1. PtPd₆W (Amm2, #38): r2SCAN imaginary dielectric function ε_2 (interband only) at 0.5 eV 152, imaginary dielectric function ε_2 (interband only) at 0.75 eV 101, imaginary dielectric function ε_2 (interband only) at 1 eV 71, imaginary dielectric function ε_2 (interband only) at 1.25 eV 43, imaginary dielectric function ε_2 (interband only) at 1.5 eV 34, imaginary dielectric function ε_2 (interband only) at 2 eV 29
2. ZrMn4B2 (Cmmm): r2SCAN volume 12 Å3/atom
3. CoMn₂Sb (Imm2, #44): r2SCAN size of the Sb NMR quadrupolar coupling C_Q 137 MHz, highest nuclear quadrupole resonance frequency of antimony 41.0 MHz
4. Ir2GeSi (P21/c): r2SCAN volume-specific absorption cross-section σ_abs/V of a small sphere in H₂O (400–700 nm) 8.5 μm²/μm³, volume-specific absorption cross-section σ_abs/V of a small sphere in H₂O (700–1350 nm) 6.7 μm²/μm³
5. Fr2HoAgF6 (Fm-3m): r2SCAN electron DOS mass m_de 0.46 m_e, electron effective density of states (Nc) at 300 K 7.7e+18 cm^-3, energy difference between the first and second conduction bands 2.80 eV, m_h* 3.9 m_e, density of states effective mass of holes 20 m_e, hole effective density of states (Nv) at 300 K 2.3e+21 cm^-3
6. Ca2RhP (Amm2): r2SCAN n(Rh 4d) per atom summed over filled states 8.8, occupied Rh 4d band center relative to the Fermi level -2.28 eV, n(P 3p) per atom summed over filled states 4.4, occupied P 3p band center relative to the Fermi level -3.37 eV
7. ZnNaHP₂O₇ (P1̄, #2): HSE06 computed direct band gap 6.91 eV, computed band gap including spin-orbit coupling 6.81 eV
8. HgKSb (P6₃/mmc, #194): r²SCAN+rVV10 modulus of rigidity (G) 16.7 GPa, E-modulus 41.2 GPa, ν 0.23, crystallographic density D_x 5.99 g cm⁻³, K 19.6 GPa, universal anisotropy factor A_U 1.7